{"formula": "sodium iron trifluoride (NaFeF3)", "sg": "Cmcm, orthorhombic", "case": "at 300 kelvin", "xc": "r²SCAN+U", "frequency at 50% cumulative lattice thermal conductivity for 100 nm grains [1/cm]": 89, "frequency at 90% cumulative lattice thermal conductivity for 100 nm grains [1/cm]": 296}
{"formula": "chalcopyrite zinc tin nitride", "sg": "I-42d, tetragonal", "case": "at 300 kelvin", "xc": "r2SCAN meta-GGA", "frequency at 50% cumulative lattice thermal conductivity for 100 nm grains [1/cm]": 113, "frequency at 90% cumulative lattice thermal conductivity for 100 nm grains [1/cm]": 193}
{"formula": "HgCd2Se3", "sg": "Cc", "case": "at 300 K", "xc": "r²SCAN+rVV10", "frequency at 50% cumulative lattice thermal conductivity for 100 nm grains [1/cm]": 39, "frequency at 90% cumulative lattice thermal conductivity for 100 nm grains [1/cm]": 96}
{"formula": "AgCuHgGeSe4", "sg": "I-4, tetragonal", "case": "at 300 kelvin", "xc": "r²SCAN+rVV10", "frequency at 50% cumulative lattice thermal conductivity for 100 nm grains [1/cm]": 32, "frequency at 90% cumulative lattice thermal conductivity for 100 nm grains [1/cm]": 97}
{"formula": "Cu2NiO3", "sg": "Pmmn, orthorhombic", "case": "at 300 kelvin", "xc": "r²SCAN+U", "frequency at 50% cumulative lattice thermal conductivity for 100 nm grains [1/cm]": 113, "frequency at 90% cumulative lattice thermal conductivity for 100 nm grains [1/cm]": 262}
{"formula": "half-Heusler HfCoSb", "case": "at 300 kelvin", "xc": "r2SCAN meta-GGA", "frequency at 50% cumulative lattice thermal conductivity for 100 nm grains [1/cm]": 99, "frequency at 90% cumulative lattice thermal conductivity for 100 nm grains [1/cm]": 173}
{"formula": "CdThMo3O12", "sg": "P63/m", "case": "at 300 K", "xc": "r2SCAN meta-GGA", "frequency at 50% cumulative lattice thermal conductivity for 100 nm grains [1/cm]": 45, "frequency at 90% cumulative lattice thermal conductivity for 100 nm grains [1/cm]": 289}
{"formula": "La2O2(SeO4)", "sg": "C2/c, monoclinic", "case": "at 300 kelvin", "xc": "r2SCAN meta-GGA", "frequency at 50% cumulative lattice thermal conductivity for 100 nm grains [1/cm]": 76, "frequency at 90% cumulative lattice thermal conductivity for 100 nm grains [1/cm]": 300}
{"formula": "barium metaphosphate (BaP2O6)", "sg": "P2_12_12_1, orthorhombic", "case": "at 300 kelvin", "xc": "r2SCAN meta-GGA", "frequency at 50% cumulative lattice thermal conductivity for 100 nm grains [1/cm]": 82, "frequency at 90% cumulative lattice thermal conductivity for 100 nm grains [1/cm]": 572}
{"formula": "indium(II) telluride (InTe)", "sg": "R-3m, rhombohedral", "case": "at 300 kelvin", "xc": "r²SCAN+rVV10", "frequency at 50% cumulative lattice thermal conductivity for 100 nm grains [1/cm]": 37, "frequency at 90% cumulative lattice thermal conductivity for 100 nm grains [1/cm]": 66}
{"formula": "CuSc5S8", "sg": "F-43m, cubic", "case": "at 600 kelvin", "xc": "r2SCAN meta-GGA", "frequency at 50% cumulative lattice thermal conductivity for 100 nm grains [1/cm]": 54, "frequency at 90% cumulative lattice thermal conductivity for 100 nm grains [1/cm]": 153}
{"formula": "MnGa2TeO8", "sg": "Cmmm, orthorhombic", "case": "at 300 kelvin", "xc": "r²SCAN+U", "frequency at 50% cumulative lattice thermal conductivity for 100 nm grains [1/cm]": 146, "frequency at 90% cumulative lattice thermal conductivity for 100 nm grains [1/cm]": 333}
{"formula": "AgGa5Se8", "sg": "C2, monoclinic", "case": "at 600 kelvin", "xc": "r2SCAN meta-GGA", "frequency at 50% cumulative lattice thermal conductivity for 100 nm grains [1/cm]": 33, "frequency at 90% cumulative lattice thermal conductivity for 100 nm grains [1/cm]": 84}
{"formula": "hafnium(IV) selenite (Hf(SeO3)2)", "sg": "P2_1/c, monoclinic", "case": "at 300 kelvin", "xc": "r2SCAN meta-GGA", "frequency at 50% cumulative lattice thermal conductivity for 100 nm grains [1/cm]": 51, "frequency at 90% cumulative lattice thermal conductivity for 100 nm grains [1/cm]": 195}
{"formula": "Ba2Mg2As2O", "sg": "C2/m, monoclinic", "case": "at 300 kelvin", "xc": "r2SCAN meta-GGA", "frequency at 50% cumulative lattice thermal conductivity for 100 nm grains [1/cm]": 54, "frequency at 90% cumulative lattice thermal conductivity for 100 nm grains [1/cm]": 160}
{"formula": "BaZrTeO6", "sg": "P-31c, trigonal", "case": "at 300 kelvin", "xc": "r2SCAN meta-GGA", "frequency at 50% cumulative lattice thermal conductivity for 100 nm grains [1/cm]": 64, "frequency at 90% cumulative lattice thermal conductivity for 100 nm grains [1/cm]": 253}